CaZnGe (P-62m), (10-10) surface, 11.9 Å film by GGA-PBEsol -> work function 2.82 eV
BaPdAg2 (R-3m, no. 166), (11-20) surface, 9.3-Å-thick slab by HSE -> work function 3.25 eV
RuRh3Al8 (Immm) by BEEF-vdW -> density of electronic states g(E) within roughly 0.4 eV on either side of the Fermi level 0.389 states/eV per atom
InPd4Sb3, (010) film, about 11 Å thick, orientation given in the ordered crystal's axes, with bismuth in place of the outermost antimony by HISS+SOC -> work function 4.62 eV
LiAgPb2Cl6 (R3, no. 146) by r²SCAN -> a-axis lattice constant 7.088 Å, c-axis lattice parameter 18.27 Å
CaAsSe3 (P1, no. 1), S replacing As (site 1 of 2), on 1 of 6 sublattice sites by GGA-PBEsol (remark: doubtful: the moment doesn't fit the electron count, so bands are partly filled on this k-mesh) -> total magnetic moment per cell 0.663 μ_B, largest local magnetic moment (spin contribution) 0.143 μ_B
MgHfCuZn (F-43m, no. 216), (110) surface, 6.7-Å-thick slab by r²SCAN -> average nearest-neighbor distance ⟨dNN⟩ 2.691 Å, film thickness t from the outermost nuclear positions 4.810 Å, minimum nearest-neighbour distance 2.586 Å
NbWMn4 (F-43m, no. 216), Ti replacing W, on 1 of 4 sublattice sites by r²SCAN (remark: doubtful) -> substitution energy E_sub -0.95 eV
Sc2AuAl3 (R-3m), Ag substituting for Au, 1 in 8 by r²SCAN -> substitution energy E_sub 1.10 eV
In5GaN4Sb2 (Cm, no. 8) by optB88-vdW (remark: doubtful: it includes the strain energy of another functional's geometry) -> heat of formation 0.12 eV/atom
AgIn2 (Fm-3m, no. 225) by r²SCAN -> a-axis lattice constant 6.615 Å
Sn2Ge2Se3Te (Pm, no. 6), Bi replacing Se (site 4 of 6), on 1 of 12 sublattice sites by PET-OMat-S (machine-learned potential) (remark: doubtful: it includes the strain energy of another functional's geometry) -> substitution energy E_sub 1.63 eV
Ca6Al2O (C2/m), S substituting for O, 1 in 4 by HISS -> density of electronic states g(E) within roughly 0.4 eV on either side of the Fermi level 0.525 states/eV per atom
CrPd2Au6 (C2/m, no. 12), (100) surface, 11.5-Å-thick slab by HSE (remark: not the ground state) -> work function 4.83 eV
CoAuCu4Sn6 (P-3m1, no. 164), (10-10) surface, 7.1-Å-thick slab by GGA-PBEsol -> average nearest-neighbor distance ⟨dNN⟩ 2.558 Å, film thickness t from the outermost nuclear positions 6.029 Å, minimum nearest-neighbour distance 2.489 Å
YSc3Zn8 (P3m1, no. 156) by HSE -> density of electronic states g(E) within roughly 0.4 eV on either side of the Fermi level 0.551 states/eV per atom
RhGa4 (P-421c, no. 114), (001) surface, 6.5-Å-thick slab by r²SCAN -> surface energy σ 1.08 J m⁻²
SrPt2GaAl (I-4m2, no. 119), (100) surface, 6.3-Å-thick slab by WC -> work function 3.39 eV
CsScMnBr6 (P312, no. 149), (11-20) surface, 13.6-Å-thick slab by HISS -> largest local magnetic moment (spin contribution) 4.703 μ_B
Sc4TiIn5 (P4/mmm, no. 123) by PET-OMat-S (machine-learned potential) -> volume 21.8 Å3/atom
L12 VPt3, Mg replacing Pt, on 1 of 24 sublattice sites by MACE-MPA-0 (machine-learned potential) -> substitution energy E_sub -0.08 eV
Au8Ag3Al2 (Cmmm), Sn substituting for Al, 1 in 4 by r²SCAN+SOC -> density of electronic states g(E) within roughly 0.4 eV on either side of the Fermi level 0.314 states/eV per atom
TiTe (Pnma, no. 62), (110) surface, 9.7-Å-thick slab by HISS+SOC (remark: doubtful) -> conduction band minimum below the vacuum level 4.04 eV
FeNiAs (P-62m, no. 189), Cu replacing Ni, on 1 of 9 sublattice sites by MACE-MPA-0 (machine-learned potential) (remark: not the ground state) -> substitution energy E_sub 0.78 eV
wurtzite-stannite Cu2HgGeS4 (Pmn21, no. 31), In replacing Hg, on 1 of 4 sublattice sites by r²SCAN -> a-axis lattice constant 7.846 Å, cell length b 6.509 Å, c-axis lattice parameter 6.291 Å, mean dopant-site bond length (CN = 4) 2.575 Å, change in average atomic volume 0.903 %
PNF2 (Cmc21, no. 36) by PET-MAD-S 1.6+D3(BJ) (machine-learned potential) -> bulk modulus K 19 GPa
Cu2HgSiSSe3 (Cm, no. 8), (010) surface, 4.0-Å-thick slab by HISS -> conduction band minimum below the vacuum level 3.98 eV
NiHfAs2 (P4/nmm, no. 129), (100) surface, 5.7-Å-thick slab by HSE -> density of electronic states g(E) within roughly 0.2 eV on either side of the Fermi level 0.360 states/eV per atom
Sr3LaAg2Zn2 (Cm, no. 8) by r²SCAN -> density of electronic states g(E) within roughly 0.4 eV on either side of the Fermi level 0.833 states/eV per atom, G_VRH 9.32 GPa, Young's modulus (Voigt–Reuss–Hill average) 25.45 GPa, highest Gamma-point phonon wavenumber of the calculated cell 130.0 1/cm, isotropic Poisson ratio (VRH) 0.365, vL (polycrystal) 2.931 km/s
β-OsP4, (001) surface, 18.7-Å-thick slab by HISS -> ionization energy 5.80 eV
ScHfAg (Pnma), (001) surface, 6.0 Å film by rMS-RPBEl -> work function 3.50 eV
CaRuPtSi2 (I-4m2), Al substituting for Si, 1 in 10 by r²SCAN -> substitution energy E_sub 0.44 eV